{"formula": "Hf2S3Se", "sg": "P3m1", "case": "Ta substituting for Hf (site 4 of 4), 1 in 12", "xc": "r2SCAN+D3(BJ)-ATM", "remark": "doubtful: the moment doesn't fit the electron count, so bands are partly filled on this k-mesh", "total spin moment per cell [Bohr magnetons]": 0.625, "maximum site-projected spin moment [Bohr magnetons]": 0.247}
{"formula": "orthorhombic In7GaP2As6", "sg": "Pmm2, No. 25", "case": "point defect Vac_As[0] (site 3 of 4), 32-atom supercell", "xc": "r2SCAN", "remark": "doubtful: the moment doesn't fit the electron count, so bands are partly filled on this k-mesh", "total spin moment per cell [Bohr magnetons]": 0.530, "maximum site-projected spin moment [Bohr magnetons]": 0.061}
{"formula": "monoclinic BaBOF3", "sg": "P21/c, No. 14", "case": "point defect S_F (site 1 of 3), substitution level 1/24", "xc": "r2SCAN+rVV10", "remark": "doubtful: the cell isn't fully relaxed", "total spin moment per cell [Bohr magnetons]": 1, "maximum site-projected spin moment [Bohr magnetons]": 0.442}
{"formula": "InAsS3", "sg": "Pnma", "case": "Si substituting for As, 1 in 8", "xc": "r2SCAN+D4", "remark": "doubtful", "total spin moment per cell [Bohr magnetons]": 0.333, "maximum site-projected spin moment [Bohr magnetons]": 0.037}
{"formula": "tetragonal Cs2ScCl5", "sg": "P4/mmm, No. 123", "case": "point defect Mg_Sc, substitution level 1/4", "xc": "r2SCAN", "remark": "doubtful: the moment doesn't fit the electron count, so bands are partly filled on this k-mesh", "total spin moment per cell [Bohr magnetons]": 0.893, "maximum site-projected spin moment [Bohr magnetons]": 0.150}
{"formula": "rhombohedral P4N3Cl11", "sg": "R3, No. 146", "case": "point defect S_N, substitution level 1/6", "xc": "r2SCAN", "total spin moment per cell [Bohr magnetons]": 1, "maximum site-projected spin moment [Bohr magnetons]": 0.232}
{"formula": "rhombohedral SrCeN2", "sg": "R-3m, No. 166", "case": "point defect Vac_Sr[0], 28-atom supercell", "xc": "GAM", "total spin moment per cell [Bohr magnetons]": 1.999, "maximum site-projected spin moment [Bohr magnetons]": 0.155}
{"formula": "Cs3H2F", "sg": "I4/mmm", "case": "O substituting for F, 1 in 5", "xc": "PBEsol", "remark": "doubtful: the moment doesn't fit the electron count, so bands are partly filled on this k-mesh", "total spin moment per cell [Bohr magnetons]": 0.801, "maximum site-projected spin moment [Bohr magnetons]": 0.445}
{"formula": "chalcopyrite copper gallium disulfide", "case": "point defect Fe_Ga, substitution level 1/8", "xc": "r2SCAN", "total spin moment per cell [Bohr magnetons]": 5, "maximum site-projected spin moment [Bohr magnetons]": 3.592}
{"formula": "CuV2F12", "case": "O substituting for F (site 6 of 6) in a sheet, 2.08% O", "xc": "LDA+U", "total spin moment per cell [Bohr magnetons]": 5, "maximum site-projected spin moment [Bohr magnetons]": 1.013}
{"formula": "brownmillerite barium indate", "case": "point defect Zn_In (6-fold site), substitution level 1/8", "xc": "HSE06", "remark": "doubtful", "total spin moment per cell [Bohr magnetons]": 0.500, "maximum site-projected spin moment [Bohr magnetons]": 0.114}
{"formula": "WCr2PtN", "sg": "P4/mmm", "case": "neutral C interstitial, 40-atom cell", "xc": "HSE06", "total spin moment per cell [Bohr magnetons]": 0.000, "maximum site-projected spin moment [Bohr magnetons]": 2.348}
{"formula": "MgSc6SnN8", "sg": "P-42m", "case": "neutral N vacancy (next to 3 Sc and 1 Sn), 32-atom cell", "xc": "r2SCAN", "total spin moment per cell [Bohr magnetons]": 1, "maximum site-projected spin moment [Bohr magnetons]": 0.104}
{"formula": "trigonal NiTcBr6", "sg": "P-31m, No. 162", "case": "point defect Br_i[0], 24-atom supercell", "xc": "MS-B86bl", "total spin moment per cell [Bohr magnetons]": 2}
{"formula": "trigonal Hf2ZrS4Se2", "sg": "P-3m1, No. 164", "case": "point defect Vac_Se[0], 36-atom supercell", "xc": "OFR2", "remark": "doubtful: the moment doesn't fit the electron count, so bands are partly filled on this k-mesh", "total spin moment per cell [Bohr magnetons]": 1.785, "maximum site-projected spin moment [Bohr magnetons]": 0.250}
{"formula": "rhombohedral Mg2IrInO6", "sg": "R3, No. 146", "case": "point defect Ir_i[0], 40-atom supercell", "xc": "r2SCAN", "remark": "not the ground state", "total spin moment per cell [Bohr magnetons]": 3, "maximum site-projected spin moment [Bohr magnetons]": 0.565}